First-principles data

ordered Hf<sub>1.5</sub>Ti<sub>1.5</sub>CrN<sub>4</sub> (Immm, #71) / vdW-DF2 (remark: doubtful: it includes the strain energy of another functional's geometry) / formation energy referenced to the P4/mmm phases of Ti<sub>3</sub>CrN<sub>4</sub> and Hf<sub>3</sub>CrN<sub>4</sub>: 7.108 meV/atom